DFT results

Calculations on Ac2 Cs2 Se6 Zr1 [C2/m, no. 12] with r2SCAN+rVV10 yield a n(Se 4p) per atom summed over filled states of 4.7 and a band center ε_4p − E_VBM of occupied Se states of -1.25 eV. With r²SCAN, we obtain for Heusler Pd2ZrAl an unscreened Drude plasma frequency ħω_p of 4.64 eV, a lowest plasmon excitation energy of 14.95 eV, a solar absorptance of an opaque sample of 46 %, a visible light transmission (VLT) through a 10 nm film of 38 % and an average interband ε₂ between 800 and 2500 nm of 30. Calculations on Br8 Ce1 Co2 [C2/c, no. 15] with r2SCAN+U+rVV10 yield a calculated E_gap of 0.5 eV. With r2SCAN+rVV10, we obtain for C16H18O2 [Fdd2, no. 43] a C11 of 18.2 GPa, a C12 of 7.3 GPa, a C13 of 11.1 GPa, a C22 of 13.5 GPa, a C23 of 7.4 GPa and a C33 of 20.0 GPa. Calculations on TiMn2Ga4 [I4/mmm] with r²SCAN yield an ω_p of 3.59 eV, an rms electron group velocity at E_F of 4.05 ×10⁵ m/s, a bulk resistivity × electron mean free path of 17.3 ×10⁻¹⁶ Ω m², a minimum unscreened plasma frequency of 3.31 eV, a highest plasma frequency ω_p in any direction of 3.72 eV and a best-axis ρλ of 17.0 ×10⁻¹⁶ Ω m². With r²SCAN, we obtain for Ag1 F2 [I4/mcm, no. 140] an effective mass of electrons of 1.40 m₀. Calculations on Al2 Ge1 Y2 [Cmcm, no. 63] with r²SCAN yield an average interband ε₂ between 800 and 2500 nm of 22. Calculations on ScZrB4 [Immm] with r²SCAN yield a compression modulus of 220 GPa.